| Compound | Symmetry | Method | Vzz at the Pd nucleus [×10²¹ V/m²] | Pd quadrupolar asymmetry parameter ηQ | Pd NQCC (absolute value) [MHz] | Position of the highest-frequency peak in the palladium NQR spectrum [MHz] | Vzz at the B nucleus [×10²¹ V/m²] | B quadrupolar asymmetry parameter ηQ |
|---|---|---|---|---|---|---|---|---|
| PdPt2B | Pnma | r2SCAN | 4.97 | 0.27 | 79.3 | 23.4 | 0.69 | 0.76 |